Computed values

an InZr2Mg(100) slab [I4/mmm, No. 139] (4.4 Å thick layer) was studied in PBEsol, where its vacuum work function equals 3.6 eV.
Within PBEsol, Ta2CrS5Se [Cm] is found to have a net spin moment of 0.2 Bohr magnetons per atom.
Within MACE-MPA-0 (machine-learned potential), Ga3ZnY4 [Imm2, No. 44] is found to have an average volume per atom of 24 Å³ per atom.
The Sb_P defect (3-fold site) in ZnLaMg2P3 [P63/mmc, No. 194] (1 in every 18 substituted) was studied in r2SCAN-L (remark: doubtful: it includes the strain energy of another functional's geometry), where its substitution energy equals 1.0 eV.
Within r2SCAN+D3(BJ)-ATM, the neutral V_Ru defect (site 3 of 3) in Al4CuRu3 [P4/mmm, No. 123] (cell size N_atoms = 32) is found to have a density of states within about 0.4 eV of the Fermi energy of 0.338 states/eV per atom.
Within LDA, CoGaZr4 [I422, No. 97] (remark: doubtful: it includes the strain energy of another functional's geometry) is found to have a formation energy referenced to the I4/mcm phases of Zr2Co and Zr2Ga of 43.24 meV per atom.
Within HISS+SOC, an ordered Ba0.5Ca0.5As(11-20) slab [P-6m2, No. 187] (14.2 Å thick layer) is found to have a calculated smallest direct gap of 0.731 eV.
Within PBEsol, the Al_Co defect (site 2 of 3) in Co6Rh [I4/mmm, No. 139] (1 in every 30 substituted) is found to have a density of states within about 0.4 eV of the Fermi energy of 1.242 states/eV per atom, a spin polarization near the Fermi level of -40.29 %, a total spin moment m_s of the cell of 48.75 μB and a largest local spin magnetic moment μ_spin of 1.705 μB.
Br substituting for Te in Ir2AuTe4 [Fd-3m] (1 in 32) was studied in r2SCAN, where its substitution energy equals 0.4 eV.
an AuV2S4(110) slab [Imm2, No. 44] (6.1 Å thick layer) was studied in HSE12s (remark: doubtful: it includes the strain energy of another functional's geometry), where its specific surface energy equals 0.8 J m-2.
an ordered Zr0.5Ti0.5N(10-10) slab [P-3m1, No. 164] (3.6 Å thick layer) was studied in LDA, where its vacuum work function equals 3.6 eV.
Within PBEsol, an Ir5VNb4(101) slab [P4/mmm, No. 123] (11.2 Å thick layer) is found to have a specific surface energy of 3.1 J m-2.
CdAtCl [C2] was studied in r2SCAN, where its average volume per atom equals 41 Å³ per atom.
Within r2SCAN+rVV10, AuCuY2Mg3 [Amm2, No. 38] is found to have a formation energy from the elements of -0.3 eV atom⁻¹.
Within PBEsol, the Lu_La defect in SnGa4Zn3La2 [C222, No. 21] (1 in every 6 substituted) is found to have a substitution energy of 1.2 eV.
The Al_Se defect (site 3 of 4) in delta-gallium selenide (1 in every 24 substituted) was studied in rVV10 (remark: doubtful: the moment doesn't fit the electron count, so bands are partly filled on this k-mesh), where its total spin moment m_s of the cell equals 0.750 μB and its largest local spin magnetic moment μ_spin equals 0.112 μB.
Within PBEsol, the Sn_Bi defect in BiY2O2 [I4/mmm, No. 139] (1 in every 5 substituted) is found to have a density of states within about 0.4 eV of the Fermi energy of 0.152 states/eV per atom.
CuRuMo2 [P4mm, No. 99] was studied in PBEsol, where its Debye temperature (elastic) equals 340.8 K.
The Se_Te defect in tin ditelluride [Pa-3, No. 205] (1 in every 16 substituted) was studied in PBEsol (remark: doubtful: the average over energy may be far from the value at the Fermi level itself, and can even change the other way), where its density of states within about 0.4 eV of the Fermi energy equals 0.334 states/eV per atom.
The Ag_Au defect in Au2Pd9Mn [P4/mmm, No. 123] (1 in every 4 substituted) was studied in r2SCAN, where its substitution energy equals 0.1 eV.
Within r2SCAN, the neutral V_Al defect (site 2 of 2) in Al4Cu2NiRh [Amm2, No. 38] (cell size N_atoms = 32) is found to have a density of states within about 0.4 eV of the Fermi energy of 0.320 states/eV per atom.
Within r2SCAN, a neutral vanadium-on-Ge antisite (site 1 of 2) in RuV12Ge3 [Pmmm, No. 47] (cell size N_atoms = 32) is found to have a density of states within about 0.4 eV of the Fermi energy of 0.898 states/eV per atom.
The Ga_Si defect in ordered ZnGe0.5Si0.5As2 [I-42m, No. 121] (1 in every 4 substituted) was studied in r2SCAN, where its unit cell dimension a equals 5.563 Å, its unit-cell parameter c equals 11.41 Å, its average distance from the dopant site to its 4 nearest neighbors equals 2.445 Å and its volumetric strain based on volume per atom equals 0.469 %.
a MoTa(010) slab [C2/m, No. 12] (4.5 Å thick layer) was studied in PBEsol, where its specific surface energy equals 3.0 J m-2.